Computed values

## B20 NiSi (P2$_{1}$3)
GGA-PBEsol results
density of states within about 0.4 eV of the Fermi level: 0.351 states/eV per atom

## ordered In$_{0.5}$Al$_{0.5}$Se(010) slab (Cc), 13.0 Å thick film
DFT-LDA results
ionization potential: 5.06 eV